Formula  System  Theory  Remark  Marcus activation energy for hole capture by the defect in charge state -2 [eV]
wurtzite aluminum nitride  Be–vacancy complex (BeAl–VAl), spin-polarized, total moment 1 μB at charge state -1 and 0 μB at charge state -2  r²SCAN  the spin is unsure; may be a broken-symmetry spin state; the pair isn't bound at some charges; such barriers missed their lab check, and real ones can be far lower  0.85